Calculated properties

formula, symmetry, theory, remark, B/G, speed of sound (longitudinal) [km/s], shear wave velocity [km/s], Debye-averaged speed of sound [km/s], Debye temperature TD [K], minimum lattice thermal conductivity [W m⁻¹ K⁻¹]
AuPt₂Zr₂, P4/mbm, DFT-r2SCAN, "metallic, and in good metals electrons carry most of the heat", 3.12, 4.25, 2.01, 2.26, 253, 0.65
ScNb2Ru3, P4/mmm, DFT-r2SCAN, "metallic, and in good metals electrons carry most of the heat", 2.60, 5.83, 2.94, 3.30, 390, 1.0
Ni₃ZnB₄O₁₀, P1, r2SCAN+U, -, 2.56, 7.18, 3.64, 4.08, 575, 1.8
Rh₄Nd₄Ge₃, C2/c, DFT-r2SCAN, "metallic, and in good metals electrons carry most of the heat", 2.74, 4.23, 2.10, 2.35, 256, 0.62